Computed values

Task: estimate the LAK on r²SCAN geometries result for ZnO (P63mc) with Mn on 2.78% of the Zn sites (1.2×10²¹ cm⁻³) (periodic array of neutral dopants, at the undoped r2SCAN lattice, no spin-orbit coupling) (remark: not checked against measurements).
Answer: calculated mean energy of the lowest majority-spin Mn d level in the gap (above the valence band edge) 0.11 eV, calculated bottom of the lowest majority-spin Mn d level in the gap (above the valence band edge) 0.07 eV, calculated top of the lowest majority-spin Mn d level in the gap (above the valence band edge) 0.15 eV, filling of the lowest majority-spin Mn d level in the gap 100 % and share on Mn of the lowest majority-spin Mn d level in the gap 66 %